Calculated properties

| formula | space group | system | method | remark | result |
|---|---|---|---|---|---|
| amorphous Ga-Zn oxide (Ga:Zn = 1:2) | - | Zn atom (bonded to 4 O; 3.97 Å from the defect) at interstitial H (charge -1; as H on metal; nearest metals Ga at 1.5 Å, Ga at 2.6 Å, Zn at 2.9 Å, Zn at 3.0 Å and Ga at 3.1 Å) | LAK on r2SCAN geometries | such values missed their lab check; a learned potential made the glass; usually not the lowest form at this charge; includes a lasting rearrangement of the glass | ⁶⁷Zn NMR quadrupolar coupling parameter C_Q 35.9 MHz |
| Al | Fm-3m, no. 225 | randomly distributed Zr_Al substitutional defects, defect-to-lattice-site ratio 5.8:100, frozen ions, orientationally averaged | LDA + Kubo-Greenwood on PBEsol geometries | - | ρ_res 33.5 μΩ-cm; concentration-normalised residual resistivity of the defects 5.8 μΩ cm per % of sites |
| amorphous indium zinc oxide with an atomic In:Zn ratio of 1:5 | - | Zn atom (bonded to 5 O; 2.81 Å from the defect) at interstitial H (charge +1; as a hydroxyl; nearest metals Zn at 2.3 Å, Zn at 2.4 Å, Zn at 2.5 Å, Zn at 2.5 Å and Zn at 2.8 Å) | r²SCAN | such values missed their lab check; a learned potential made the glass | ⁶⁷Zn NMR quadrupolar coupling parameter C_Q 16.4 MHz; quadrupole asymmetry parameter η 0.30 |
| AlH(CH3)2F* + RuF4* → Al(CH3)2F* + RuHF4* on RuAl(110) (Al/Ru termination) | - | - | RPBE//rev-vdW-DF2 | this method puts whole depositions too far uphill | energy change of the surface reaction, each species adsorbed on its own -0.07 eV |
| single fluorine atom on an unsupported h-BN monolayer missing one nitrogen atom | - | deposited from below, landing site, relaxed defect's faces inequivalent (one called upper) | r2SCAN+rVV10 | - | height above the mid-plane of the sheet -1.69 Å; F Bader charge -0.86 e; local moment of F in the PAW sphere 0.00 Bohr magnetons; nearest-neighbor distance from guest F to sheet B 1.36 Å; max. atomic displacement (sheet) 1.10 Å; net spin moment 0.00 Bohr magnetons |
| amorphous In-Ga-Zn oxide (In:Ga:Zn = 1:3:6) | - | metal atom (of those within 4 Å) whose 1s level changes most at interstitial H (charge +1) | LAK on r2SCAN geometries | such values missed their lab check; a learned potential made the glass; some sites aren't minima in HSE06; some sites include a lasting rearrangement of the glass | magnitude of the ⁶⁷Zn quadrupole coupling constant C_Q, averaged over 22 sites where the metal is Zn 30.3 MHz; ⁶⁷Zn NMR quadrupolar coupling magnitude abs(C_Q), lowest of 22 Zn sites 2.5 MHz; ⁶⁷Zn C_Q magnitude (max of 22 Zn sites) 56.0 MHz; standard deviation (1σ) of the magnitude of the ⁶⁷Zn quadrupolar coupling constant C_Q over 22 Zn sites 14.6 MHz; mean abs(C_Q) of ⁶⁷Zn over 4 sites coordinated by 3 O 54.7 MHz; mean abs(C_Q) of ⁶⁷Zn over 15 sites coordinated by 4 O 26.8 MHz |
| rhombohedral YOF | R-3m | K on Y's site | DD-RSH-CAM | the host's gap may be too wide | transition level ε(1+/1-) measured from the VBM 2.73 eV; transition level ε(1+/1-) measured down from the CBM 5.80 eV; transition level ε(1-/2-) measured from the VBM 3.08 eV; transition level ε(1-/2-) measured down from the CBM 5.45 eV |
| CH3CH2I(ad) → C2H5(ad) + I(ad) on EtCp/Ru(0001) (EtCp precoverage 1.9 × 10¹⁴ cm⁻²) | - | surface cell area 1.59 nm² | rev-vdW-DF2 | this method missed its lab check on clean surfaces' barriers; any barrier to entering the layer is left out; further bonds break past the saddle | transition-state energy relative to the gas-phase reactant -1.08 eV |